Calculated properties

* amorphous InGaZnO_x (In/Ga/Zn molar ratio 1/3/2), Zn atom (bonded to 4 O; 2.57 Å from the defect) at interstitial H (charge +1; as a hydroxyl; nearest metals Ga at 2.4 Å, Zn at 2.6 Å, Ga at 2.7 Å, Ga at 2.9 Å and Zn at 3.0 Å): r2SCAN meta-GGA (remark: such values missed their lab check; a learned potential made the glass) ⁶⁷Zn NQCC (C_Q) 16.8 MHz, electric field gradient asymmetry parameter 0.71
* polar orthorhombic (Pca21) ZrO2 with In on 6.25% of the cation sites and compensating vacancies on 1.56% of the O sites, clamped to the polar phase's (111) plane at 0% biaxial strain, in its own lowest orientation, one quasi-random Zr30In2O63 cell: r2SCAN+rVV10 (remark: not checked against measurements) ΔE relative to the polar Pca2_1 film 0.0 meV per formula unit
* wurtzite aluminum nitride (P63mc, #186), substitutional Ge impurity at the Al site paired with a substitutional Mg impurity at the Al site, charge -1, spin 1/2, about C1 symmetry, nucleus: N with 3 Al at 1.86 to 1.88 Å and 1 Ge at 1.99 Å, 1.99 Å from the atom with the most spin: DD-PBE0 on HSE06 geometries (remark: this charge is never the stable one) isotropic part of the nitrogen-14 hyperfine tensor 74.4 MHz, axial part b of the ¹⁴N hyperfine interaction (A∥ = a_iso + 2b) 6.57 MHz, quadrupolar coupling constant CQ for nitrogen-14 1.25 MHz, Voronoi spin population of the atom 0.148 electrons
* 2L MoSi2N4 (parallel, AbBcBbA BcCaCcB), at +2% biaxial strain, sites lettered from the bottom, anions in capitals: rev-vdW-DF2 with spin-orbit coupling (remark: not checked against measurements) VB edge position at Γ relative to E_vac on the upper side -5.234 eV, layer-projected weight of the valence band maximum (VBM) on layer 1 from the bottom 95 %, layer-projected weight of the valence band maximum (VBM) on layer 2 from the bottom 5 %, K-valley conduction band edge Ec relative to the vacuum level on the upper side -4.087 eV, share of the CBM partial charge density in layer 1 from the bottom 0.00 %, share of the CBM partial charge density in layer 2 from the bottom 100 %
* a-InZnO (In:Zn = 1:3), Zn atom (with a share of the trapped electrons; neighbours O at 1.96, 2.06 and 2.08 Å; nearest metal Zn at 2.62 Å; 1.84 Å from the defect) at an O vacancy holding one H (charge -1; as H on metal; the missing O was bonded to 1 In and 3 Zn; nearest metals In at 1.5 Å, Zn at 1.8 Å, Zn at 1.9 Å, Zn at 2.2 Å and In at 3.3 Å): HSE06 ΔSCF on r2SCAN geometries (remark: not checked against measurements; a learned potential made the glass; it may ionize in a larger cell; metals trap two of the electrons, and in HSE06 such forms are almost never as stable as charge +1; without the cell's charged background, about 0.2 eV higher per unit of positive charge) Zn 2p binding energy relative to the average for zinc in the defect-free film 0.12 eV
* gaseous Co(CO)4, name: tetracarbonylcobalt: G0W0@ωB97X-D3(BJ)//ωB97X-D3(BJ) (remark: not checked against measurements) binding energy of occupied level 13 counted down from the HOMO, degenerate levels counted once 19.6 eV, binding energy of occupied level 14 counted down from the HOMO, degenerate levels counted once 35.2 eV
* Cl-substituted α-Ga2O3 (R-3c, 1.04% Cl on the O site, 6.5×10²⁰ cm⁻³), periodic array of neutral dopants, at the undoped r2SCAN lattice, no spin-orbit coupling: TASK on r2SCAN geometries (remark: not checked against measurements) EF − E_CBM of the pure host at equal electron concentration with a homogeneous compensating background charge 0.825 eV
* 2-atom iron nucleus on the clean GaN(10-10) surface, lowest form found, unreacted with the surface: r2SCAN+rVV10 (remark: this method missed its lab check) energy per atom relative to the bulk metal 1.72 eV, per-atom atomisation energy of the adsorbed cluster into gas-phase atoms, leaving the clean slab 3.17 eV